Calculated properties

gallium zinc oxide (amorphous, 1 Ga per 2 Zn), O atom (bonded to 1 Ga and 2 Zn; 2.88 Å from the defect) at interstitial H (charge -1; as a hydroxyl; nearest metals Ga at 2.4 Å, Ga at 2.6 Å, Zn at 2.6 Å, Zn at 2.8 Å and Zn at 3.0 Å) by r2SCAN meta-GGA (remark: such values missed their lab check; a learned potential made the glass; metals trap two of the electrons, and in HSE06 such forms are almost never as stable as charge +1) -> NQCC C_Q for ¹⁷O 5.02 MHz, EFG tensor asymmetry 0.85
a bilayer of WSSe (S-W-Se from the bottom) on WSSe (Se-W-S from the bottom) in AbA BcB stacking, at -4% biaxial strain, sites lettered from the bottom, anions in capitals by DFT-LDA (remark: not checked against measurements) -> vdW gap d_vdW (atomic plane to atomic plane) 2.957 Å, potential step (top vacuum minus bottom vacuum) -77.8 mV, interlayer shear frequency ω_S in the rigid-layer model 17.7 1/cm, rigid-layer LBM frequency 26.5 1/cm, K-point splitting of the top two valence bands 82 meV, V_top − V_bottom (mean electrostatic potential at each layer's atoms) -74.8 mV
SiO2/Si3N4, Si atom (bonded to 2 O at 1.60 to 1.62 Å and 2 N at 1.67 to 1.80 Å; bonded to the added O; 0.8 Å into the amorphous Si3N4 from the interface) at a Si dangling bond (backed by two N and one O) with added O (charge -1; 0.1 Å into the amorphous Si3N4 from the interface) in a stack by r²SCAN ΔSCF on HSE06 geometries (remark: atoms' shifts narrowly missed their lab check; one small model of the interface; a lower structure may be missing; the frozen core made Si's shifts 12% too large in test molecules) -> Si 2p core-level shift with respect to the mean binding energy in the interior of a-Si3N4 without the defect 0.21 eV
titanium silicocarbide (Ti3SiC2) (P63/mmc), Nb diffusing by the vacancy mechanism, substitutional on the Si site, paired with V_Si by RPBE on r²SCAN geometries (remark: the same calculation in r2SCAN missed its lab check) -> diffusion activation energy at constant vacancy concentration 1.05 eV
a-In–Ga–Zn–O with cation ratio In:Ga:Zn = 4:2:3, O atom (bonded to 3 In and 1 Ga; 3.77 Å from the defect) at an O vacancy holding one H (charge -1; as H on metal; the missing O was bonded to 3 In and 1 Zn; nearest metals In at 2.0 Å, In at 2.0 Å, Zn at 2.3 Å, In at 2.7 Å and Zn at 3.2 Å) by HSE06 on r²SCAN geometries (remark: such values missed their lab check; a learned potential made the glass; it may ionize in a larger cell; metals trap two of the electrons, and in HSE06 such forms are almost never as stable as charge +1) -> NQCC C_Q for ¹⁷O 3.08 MHz
bixbyite yttria, Al(Y) defect, Y sublattice position coordinated by 6 O atoms, mean separation 2.28 Å, total spin magnetization 1 μB (charge state +1), 0 μB (charge state 0) by HISS (remark: the host also self-traps holes; from an extrapolated curve; such barriers missed their lab check, and real ones can be far lower) -> classical activation energy for hole capture at charge 0, from the CC diagram 0.00 eV
layered hexagonal (held flat) GaN with Zn on 16.7% of the cation sites and Si on 16.7% of the cation sites, clamped to the wurtzite phase's (0001) plane at 0% biaxial strain, one quasi-random Ga32Zn8Si8N48 cell by DFT-LDA (remark: not checked against measurements) -> energy referenced to the wurtzite film 553.4 meV per formula unit
protolytic ligand substitution of TaI5(g) with (CH3)2NNH2(g) that produces Ta(CH3N(CH3)NH)I4(g) and releases HI(g) by transition-state theory with Eckart tunneling on r²SCAN-D4//ωB97X-D3(BJ) (remark: the same calculation in ωB97M-V missed its lab check on rates; overstated, as the saddle lies below the reactants) -> base-10 logarithm of the limiting high-pressure rate constant k_∞ in cm³ molecule⁻¹ s⁻¹ at 100 °C -15.3, base-10 logarithm of the limiting high-pressure rate constant k_∞ in cm³ molecule⁻¹ s⁻¹ at 200 °C -15.4, base-10 logarithm of the limiting high-pressure rate constant k_∞ in cm³ molecule⁻¹ s⁻¹ at 300 °C -15.4, base-10 logarithm of the limiting high-pressure rate constant k_∞ in cm³ molecule⁻¹ s⁻¹ at 400 °C -15.4
freestanding (101)-oriented tetragonal ZrO2 (P42/nmc) thin film with a thickness of 6 cation layers, indexed on a 3.6 × 3.6 × 5.2 Å cell, with 2 H2O taken up on each face, doped with 1 Si for Zr per 45 Å² cell, dopants in the middle layers by r²SCAN+rVV10 (remark: not checked against measurements) -> dopant-induced mean bond-vector change of cation layer 1 (counted from each surface and averaged over both faces) 0.05 Å, dopant-induced mean bond-vector change of cation layer 2 (counted from each surface and averaged over both faces) 0.12 Å, dopant-induced mean bond-vector change of cation layer 3 (counted from each surface and averaged over both faces) 0.23 Å
α-cristobalite SiO2(101) slab bearing 4.9 single silanols (≡Si-OH) per square nanometer of surface, band of the O-H stretch of OH bonded to Hf and Si (one mode per cell) at the reacting site after the step Hf-O-H* + SiH(NMe2)3 → Hf-O-SiH(NMe2)2* + HNMe2 (earlier: HfCl4 binds at O-H and loses Cl as HCl, then H2O replaces the grafted group's Cl with OH, releasing HCl (three times)), slab model with a cell area of 1.6 nm² by rev-vdW-DF2 (remark: the product may have lower forms) -> mean bond length ⟨r⟩ of the stretching bonds 0.980 Å
w-GaN:In with In at 8.33% of cation sites, (0001) film, biaxial strain ε = -1%, one quasi-random cation arrangement in a Ga44In4N48 cell by r²SCAN+rVV10 -> internal parameter u averaged over the cell 0.3744
post-reaction complex of the ligand exchange In(CH3)F2 + Al(CH3)3 → In(CH3)2F + Al(CH3)2F in the gas phase, multiplicity = 1 by r²SCAN-D4//ωB97X-D3(BJ) (remark: not checked against measurements) -> H − H(separated reactants) at 298 K -326.7 kJ mol⁻¹
a-In–Ga–Zn–O with cation ratio In:Ga:Zn = 2:1:2, Ga atom (bonded to 5 O; 3.86 Å from the defect) at interstitial H (charge -1; as a hydroxyl; nearest metals In at 2.6 Å, In at 2.6 Å, Zn at 2.8 Å, In at 2.9 Å and Zn at 3.1 Å) by HSE06 on r²SCAN geometries (remark: such values missed their lab check; a learned potential made the glass; it may ionize in a larger cell; metals trap two of the electrons, and in HSE06 such forms are almost never as stable as charge +1) -> C_Q (e²qQ/h) of ⁷¹Ga 13.4 MHz
Ga2O3 in the amorphous phase, O atom (bonded to 3 Ga at 1.85 to 1.95 Å) (the 3rd highest in coupling of 3 such), undefected host, quenched structure no. 6 by r2SCAN meta-GGA (remark: such values missed their lab check; a learned potential made the glass) -> NQCC C_Q for ¹⁷O 2.26 MHz, EFG tensor asymmetry 0.39
near-interface V_Al in a pseudomorphic Al0.5Ga0.5N/GaN(0001) heterostructure, 1.6 Å from interface 1 toward the Al0.5Ga0.5N interior, Ga-face ((0001)) GaN abutting Al0.5Ga0.5N, 4 N neighbour shell by r2SCAN meta-GGA (remark: one site in one model; a broken-symmetry spin state; the same calculation in HSE06 missed its lab check) -> effective U for charge state 0 0.89 eV
ordered Hf0.5Zr0.5O2 (Pc), nearest-neighbor Ti(Hf)–Al(Zr) pair, chemically ordered alloy, most stable configuration at every charge state by HSE06 hybrid DFT (remark: not checked against measurements) -> relaxation volume ΔV_rel of the -1 charge state, Fermi energy at the valence band edge -4.4 Å³, Ω_rel for q = -1 with E_F at the conduction-band minimum -6.1 Å³, dΔE_f/dε for (001) in-plane biaxial strain (positive in tension), q = -1, ε_F = 0 at the VBM 85 meV/%, strain derivative of the defect formation energy under uniaxial tension along [100], charge state -1, Fermi level at the VBM -34 meV/%
(110) face of zinc-blende ZnS covered with one H2S per outermost zinc atom, with one in three molecules dissociated into SH and H, band of the torsion of SH bonded to Zn (mixed with the torsion of SH2 bonded to Zn; the lower in wavenumber of 2 such; one mode per cell), slab model with a cell area of 1.2 nm² by r²SCAN+rVV10 (remark: not checked against measurements) -> infrared band strength per cell for out-of-plane polarisation 0.0 km/mol
bare GaSb(110) surface, reaction Zn(CH3)2(g) → ZnCH3* + CH3* (dissociative adsorption; ZnCH3 goes to the Sb atom and CH3 to the Ga atom) at two bonded surface atoms (bare Ga and bare Sb), 1.58 nm² simulation cell by ωB97M-V//r²SCAN+rVV10 (remark: r2SCAN+rVV10 missed its lab check on barriers) -> activation barrier relative to the adsorbed state 0.37 eV, apparent activation energy (TS relative to the separated reactants) -0.40 eV, reverse barrier height E_b,rev 0.90 eV, overall activation energy, largest rise from any state to a later one 0.37 eV
bare InSb(110) surface, neutral P atom on Sb's site, 1.80 nm² simulation cell by HSE06-D3(BJ)//r²SCAN+rVV10 (remark: r2SCAN+rVV10 missed its lab check) -> surface segregation energy from the 6th atomic layer, negative if favorable 0.14 eV, segregation energy from the sixth atomic layer to the second atomic layer, negative if favourable -0.08 eV, subsurface segregation energy from layer 6 to layer 3, negative if favored 0.06 eV, E_seg(6→4), negative = favourable -0.01 eV
Cu (Fm-3m), Ta-P pair (Ta on Cu's site and P on Cu's site), 108-site supercell by RPBE on rescaled r²SCAN geometries (remark: the same calculation in r2SCAN missed its lab check on indium's pairs in Cu and Ag) -> E_bind for the most energetically favourable geometry found (positive if bound) 0.356 eV
one tin atom incorporated on the silicon sublattice of TiSi at 3.4 Å below the Si/Ti-terminated (210) face, unit-cell axes b < c < a by BEEF-vdW on rescaled rev-vdW-DF2 geometries (remark: the same calculation in rev-vdW-DF2 missed its lab check on pure metals) -> energy change on replacing one silicon atom with tin (source: solid α-tin, sink: solid silicon) 2.26 eV, seg. energy (ref. like site at depth 5.0 Å, negative favors this site) 0.12 eV
Ru(C2H5)Cp(CO)2 adsorbed on Ru(10-15) precovered with 1.8 (Cp) per nm², periodic surface cell of 1.69 square nanometres by rev-vdW-DF2 -> shortest Ru(adsorbate)–Ru(surface) bond length 2.66 Å, nearest surface Ru distance from adsorbate C 1.96 Å, nearest surface Ru distance from adsorbate O 2.29 Å, maximum Ru-C bond length within the adsorbate 2.30 Å, longest intra-adsorbate C-C bond length 1.52 Å, maximum C-O bond length within the adsorbate 1.23 Å
3C-silicon carbide (F-43m), S(C) defect, charge state +1, 1 unpaired electron by r2SCAN meta-GGA (remark: sensitive to a small gap between the defect's levels) -> k_stretch(S–Si) for the 4 nearest Si atoms 7.4 eV/Å²
pentatitanium trisilicide (Ti5Si3) (P63/mcm), Be diffusing by the vacancy mechanism, substitutional on the Ti site, paired with V_Ti by r2SCAN meta-GGA (remark: not checked against measurements; an upper bound; activation energies built on it missed their lab check) -> migration barrier E_m (∥ [001]) 2.51 eV, upper limit on the migration energy for diffusion in all three dimensions 2.91 eV, energy of the highest solute–vacancy exchange transition state above the lowest-energy solute–vacancy pair 1.18 eV
(100)-oriented CoO with a clean surface, reaction CoCl2(PMe3)2* + 2 H* (on O) → Co vacancy holding 2 H + CoCl2(PMe3)2(g) at a top Co atom (originally bonded to 5 O), in-plane supercell area: 1.42 nm2 by RPBE//r²SCAN+rVV10 (remark: not checked against measurements; a structure isn't fully relaxed; another spin state is close in energy) -> E_des of the etch product -0.12 eV
SiH3CH3 adsorbed on Si-terminated PtSi(011) (axes b < a < c) precovered with 3.8 CH2CHCH2 per nm², periodic surface cell of 1.58 square nanometres by rev-vdW-DF2 -> length of the C–H bond in the adsorbed state 1.10 Å, length of the C–Si bond in the adsorbed state 1.88 Å, maximum Si-H bond length within the adsorbate 1.50 Å
Si(100)-(2×1) with two F atoms per dimer, one at each end, C atom (in C5H2F6O2; bonded to O and 2 C) of reacted hexafluoroacetylacetone (enol) (inserted into a surface Si-Si bond), θ = 0.85 nm⁻² by r²SCAN ΔSCF on r²SCAN+rVV10 geometries (remark: its lab check passed, but had no case like this; other products may be lower) -> binding energy E_b of the carbon 1s level with respect to the vacuum level of the surface without adsorbates (calibrated to one measured line) 292.51 eV
gallium(III) phosphide (GaP) (F-43m), P primary knock-on atom (PKA), one 20.6 eV recoil event along [-0.08 -1 -0.75] in a 144-atom cell at 0 K, 4-fold coordinated by Ga, launched 33° from the vector to a bonded neighbour, initial line of flight passing 0.6 Å from the P atom 3.8 Å ahead by r²SCAN molecular dynamics -> potential energy increase ΔU with respect to the ideal lattice after 4 fs 1.47 eV, potential energy increase ΔU with respect to the ideal lattice after 5.03 fs 2.38 eV, potential energy increase ΔU with respect to the ideal lattice after 8.32 fs 6.28 eV, potential energy increase ΔU with respect to the ideal lattice after 12.14 fs 8.50 eV, potential energy increase ΔU with respect to the ideal lattice after 17.69 fs 5.57 eV, potential energy increase ΔU with respect to the ideal lattice after 26.01 fs 7.62 eV
thermal ALD-Ir on Ir(111) (precursor: Ir(MeCp)(chd), reactant: CH3CH2OH), doses: 10 Pa for 2 s then 100 Pa for 10 s, with 5 s purges, chd: 1,3-cyclohexadiene by a mean-field microkinetic model on RPBE//rev-vdW-DF2 (worse than guessing on published processes) (remark: this model missed its lab check; the model has no sink for the precursor's carbon, so any that stays limits growth; no growth of Ir, with solid C favoured; that may be false, as this functional puts deposition too far uphill) -> net Ir growth per cycle at 400 °C 0.00 atoms/nm²
clean Pt(111), ordered monolayer of the phosphonic acid C12H11O3P (R-PO(OH)2 → RPO3H* + ½ H2, R = biphenyl-4-yl) by rev-vdW-DF2 (remark: this kind of calculation missed its lab check; at one density or more, includes a rearrangement of the surface) -> most stable coverage by energy per molecule (among 3.75, 4.28 and 5) 3.75 molecules/nm²
polar orthorhombic (Pca21) HfO2 with N on 3.12% of the anion sites and H on 3.12% of the anion sites, stress-free, Hf32O60N2H2 cell, single domain, axis 1 the long one and 3 along the polarization as counted from fluorite by r²SCAN+rVV10 (remark: not checked against measurements) -> d33 -1.3 pm/V, d31 -2.4 pm/V, d32 -2.0 pm/V, d15 -2.4 pm/V, d24 6.0 pm/V, effective piezoelectric coefficient d33,f of a clamped film along c -2.60 pm/V
V_S+H near the h-BN/1L-MoS2 interface, interface 1, 1.5 Å deep in the monolayer MoS2 by HSE06+D3(BJ) (remark: one site in one model; this method missed its lab check) -> isotropic 95Mo hyperfine splitting constant of the atom bearing the most spin density, in the -1 charge state 27.3 MHz